DFT results

With DFT (r2SCAN), we obtain for the 6 Ga atoms in amorphous In-Ga-Zn oxide (In:Ga:Zn = 5:1:6) (defect-free, quenched sample 6) (remark: not checked against measurements; a learned potential made the glass) a standard deviation over atoms of the initial-state Ga 1s shift of 0.14 eV, a lowest initial-state Ga 1s binding-energy shift (relative to their mean) of -0.23 eV and a highest initial-state Ga 1s binding-energy shift (relative to their mean) of 0.25 eV.